compound, case, functional, remark, energy change on dissociation at 0 K [eV]
separation of Cu(O2CH)⁺ into Cu⁺ and O2CH fragments in vacuum, -, ωB97M-V//ωB97X-D3(BJ), not checked against measurements; the double hybrid and the other functionals disagree, 2.39
the gas-phase dissociation GeS⁺ → Ge + S⁺, -, ωB97M-V//ωB97X-D3(BJ), not checked against measurements; an atom's spin-orbit lowering may be too small, 6.12
C2F5⁺ formation via neutral loss of CF3 from C3F8⁺ in the gas phase, parent molecule: octafluoropropane, ωB97M-V//ωB97X-D3(BJ), not checked against measurements, 0.96
the gas-phase dissociation YMe2⁺ → YMe + CH3⁺, -, ωB97M-V//ωB97X-D3(BJ), not checked against measurements, 6.38
the gas-phase dissociation CoH2Cl⁻ → CoH2 + Cl⁻, -, ωB97M-V//ωB97X-D3(BJ), "not checked against measurements; unsure, as CCSD(T) disagrees", 2.11
unimolecular decomposition FeBr(CO)2⁻ → CO + FeBr(CO)⁻ in vacuum, -, ωB97M-V//ωB97X-D3(BJ), "not checked against measurements; unsure, as CCSD(T) disagrees; spin-contaminated", 1.17
the gas-phase dissociation GeHMe2Cl⁻ → GeHMe2 + Cl⁻, -, ωB97M-V//ωB97X-D3(BJ), not checked against measurements; the ion is at best metastable; a dipole-bound anion wouldn't show in this basis, 0.63
gas-phase dissociation SnH2(thf)⁻ (in loosely held pieces) → SnH(thf)⁻ (as loosely held pieces) + H, thf: tetrahydrofuran, ωB97M-V//ωB97X-D3(BJ), not checked against measurements, 2.67
SF5 + Br⁺ dissociation channel of isolated SF5Br⁺, -, ωB97M-V//ωB97X-D3(BJ), not checked against measurements, 2.57
the gas-phase dissociation Si(vinyl)Cl3⁺ → SiCl3⁺ + C2H3, -, ωB97M-V//ωB97X-D3(BJ), not checked against measurements, 2.00
the gas-phase dissociation Al(SiMe3)Cl⁻ → Al(SiMe3)⁻ + Cl, -, ωB97M-V//ωB97X-D3(BJ), not checked against measurements, 5.11
"MoHCl + O⁺ dissociation channel of the isolated, rearranged Mo(O)HCl⁺ ion", -, ωB97M-V//ωB97X-D3(BJ), not checked against measurements, 11.83
"Co(O)H + H⁺ dissociation channel of the isolated, rearranged Co(O)H2⁺ ion", -, ωB97M-V//ωB97X-D3(BJ), "not checked against measurements; unsure, as CCSD(T) disagrees; the double hybrid and the other functionals disagree", 10.78
gas-phase dissociation Nb(vinyl)Cl4⁻ → Nb(vinyl)Cl3 + Cl⁻, -, ωB97M-V//ωB97X-D3(BJ), not checked against measurements, 2.42
the gas-phase dissociation (CF3)2C=CH2⁺ → CF3C(CF2)CH2 + F⁺, parent molecule: hexafluoroisobutene, ωB97M-V//ωB97X-D3(BJ), not checked against measurements, 10.98
gas-phase dissociation Ru(allyl)Cl(CO)⁻ → RuCl(CO) + allyl⁻, -, ωB97M-V//ωB97X-D3(BJ), not checked against measurements; a ground state's spin is unsure, 4.39